Computed values

[BLYP] HfPdAu2 (space group Pmmn): mean density of states in a window of roughly ±0.2 eV centred on EF = 0.402 states/eV per atom
[DFT-r2SCAN] Pt3Ni4 (space group Immm): mean density of states in a window of roughly ±0.2 eV centred on EF = 1.032 states/eV per atom, spin polarization near the Fermi level = -67.98 %, largest on-site spin moment = 0.910 μ_B
[DFT-r2SCAN] Hf2TaSe4Te2 (space group C2/m): mean density of states in a window of roughly ±0.2 eV centred on EF = 0.335 states/eV per atom
[optB88-vdW] WRh2Co (010) (space group Ama2), 9.2 Å film: mean density of states in a window of roughly ±0.2 eV centred on EF = 1.145 states/eV per atom, spin polarization near the Fermi level = 6.36 %